First-principles data

crystal & symmetry & case & theory & result \\
\hline
CPTa₃ & Cmcm, No. 63 & - & PBEsol & average DOS within approximately ±0.2 eV of the Fermi level 0.499 states/eV per atom \\
BCuTi & R3̄m, No. 166 & - & r²SCAN & average DOS within approximately ±0.2 eV of the Fermi level 0.500 states/eV per atom; relative total energy (P3̄m1 phase taken as zero) 14.93 meV atom⁻¹ \\
B₂FeIrSc & I4̄m2, No. 119 & - & r2SCAN+rVV10 & average DOS within approximately ±0.2 eV of the Fermi level 0.398 states/eV per atom; near-EF spin polarization -11.50 %; maximum atom-resolved spin moment 2.303 Bohr magnetons \\
CoRuSc₄ & I422, No. 97 & at 8 GPa & MS-B86bl & average DOS within approximately ±0.2 eV of the Fermi level 0.931 states/eV per atom \\